Computed values

## YMg4Ir (space group Pmma)
DFT-r2SCAN results
plasma frequency: 3.59 eV
square root of the mean-square Fermi velocity: 4.53 ×10⁵ m/s
electrical resistivity times electron MFP: 19.1 ×10⁻¹⁶ Ω m²
minimum plasma frequency: 2.42 eV
maximum plasma frequency: 4.32 eV
best-axis ρλ: 13.3 ×10⁻¹⁶ Ω m²

## NbMn4Rh (space group F-43m)
DFT-r2SCAN results
plasma frequency: 1.80 eV
square root of the mean-square Fermi velocity: 1.75 ×10⁵ m/s
electrical resistivity times electron MFP: 30.4 ×10⁻¹⁶ Ω m²

## cubic Co<sub>6</sub>Mg<sub>2</sub>C (space group Fm-3m)
DFT-r2SCAN results
plasma frequency: 3.34 eV
square root of the mean-square Fermi velocity: 2.95 ×10⁵ m/s
electrical resistivity times electron MFP: 14.4 ×10⁻¹⁶ Ω m²
spin polarization P of the electric current: 36 %

## La2MgZn3 (space group P-3m1)
DFT-r2SCAN results
plasma frequency: 2.58 eV
square root of the mean-square Fermi velocity: 3.14 ×10⁵ m/s
electrical resistivity times electron MFP: 25.1 ×10⁻¹⁶ Ω m²
minimum plasma frequency: 2.42 eV
maximum plasma frequency: 2.88 eV
best-axis ρλ: 21.5 ×10⁻¹⁶ Ω m²

## tetragonal Bi<sub>2</sub>MgLa (space group P4/mmm)
r2SCAN+rVV10 results
plasma frequency: 6.53 eV
square root of the mean-square Fermi velocity: 9.59 ×10⁵ m/s
electrical resistivity times electron MFP: 11.4 ×10⁻¹⁶ Ω m²
minimum plasma frequency: 5.21 eV
maximum plasma frequency: 7.10 eV
best-axis ρλ: 9.76 ×10⁻¹⁶ Ω m²

## triclinic Al<sub>3</sub>Ag<sub>4</sub> (space group P-1)
DFT-r2SCAN results
plasma frequency: 6.54 eV
square root of the mean-square Fermi velocity: 11.0 ×10⁵ m/s
electrical resistivity times electron MFP: 13.2 ×10⁻¹⁶ Ω m²
minimum plasma frequency: 5.97 eV
maximum plasma frequency: 7.15 eV
best-axis ρλ: 11.2 ×10⁻¹⁶ Ω m²

## DyFe2SiC (space group Cmcm)
DFT-r2SCAN results
plasma frequency: 2.22 eV
square root of the mean-square Fermi velocity: 2.75 ×10⁵ m/s
electrical resistivity times electron MFP: 30.1 ×10⁻¹⁶ Ω m²
minimum plasma frequency: 1.82 eV
maximum plasma frequency: 2.45 eV
best-axis ρλ: 26.1 ×10⁻¹⁶ Ω m²

## AgPdTe (space group F-43m)
DFT-r2SCAN results
plasma frequency: 5.35 eV
square root of the mean-square Fermi velocity: 7.07 ×10⁵ m/s
electrical resistivity times electron MFP: 12.3 ×10⁻¹⁶ Ω m²